DFT results

We ran DFT (PBEsol) on trigonal HfPt2S6 (P-31m, no. 162) and found that its calculated Eg (direct) is 1.149 eV.
When tetragonal AsBIn2P2 (I-4m2, no. 119) is calculated with PET-MAD-S 1.6 (machine-learned potential), the formation energy from the elements is -0.03 eV atom⁻¹.
When the (010) face of monoclinic GeN4Si2 (P21/m, no. 11) (d_slab = 4.5 Å) is calculated with DFT (PBE), the IP is 5.90 eV.
When the (010) surface of Sc2InAlN4 (C2/m) (4.8 Å film) is calculated with DFT (PBE), the IP is 3.83 eV.
When K2PbPCl (Cmmm) is calculated with DFT (PBEsol) (remark: doubtful: it includes the strain energy of another functional's geometry), the formation energy from the elements is -0.62 eV atom⁻¹.
When the (010) face of orthorhombic ordered Sn0.25Si0.75 (Fmm2, no. 42) (film thickness: 19.3 Å, termination: H) is calculated with DFT (PBEsol), the electron affinity (EA) is 3.94 eV.
When the (110) face of tetragonal C2HfTa (P4/mmm, no. 123) (d_slab = 6.8 Å) is calculated with DFT (PBE), the average nearest-neighbor distance ⟨dNN⟩ is 2.224 Å, the distance between the top and bottom atomic planes of the slab is 4.638 Å and the shortest interatomic distance is 2.105 Å.
When N substituting for C (next to 6 Nb) in TiNbAlC (P-3m1) (25% N) is calculated with DFT (PBEsol), the electronic DOS in a window of about ±0.4 eV centered on the Fermi energy is 0.359 states/eV per atom.
When monoclinic Mg3Pb2S3Se3Sn (Cm, no. 8) is calculated with DFT (PBE) (remark: doubtful), the electron band mass is 0.29 m_e.
When monoclinic ordered CGe0.5Si2.5 (Cm, no. 8) is calculated with DFT (PBE), the lattice parameter a is 7.116 Å, the lattice parameter b is 7.083 Å, the c is 4.915 Å, the D_calc is 3.179 g/cm3, the average nearest-neighbor distance ⟨dNN⟩ is 1.935 Å and the cell angle beta (conventional cell) is 91.41 degrees.
When Hf2SnS6 (C2/m) is calculated with HSE06@PBE, the calculated band-gap energy is 1.56 eV.
When monoclinic AlAs2Ga2In2P3 (Cm, no. 8) is calculated with DFT (PBEsol), the electron band mass is 0.07 m_e.